Simulation summary

DD-PBE0 on HSE06 geometries gives the Sr-Ta pair (Sr_Zr–Ta_Zr) in baddeleyite (ZrO2) (charge 0, spin 1/2, about C1 symmetry, nucleus: Zr with 7 O at 1.98 to 2.47 Å, 2.1 Å from the atom with the most spin) (remark: this charge is never the stable one; the isotropic part is numerically unsure by about 3 MHz; the isotropic part lacks core polarization) an isotropic ⁹¹Zr HFCC of 13.9 MHz.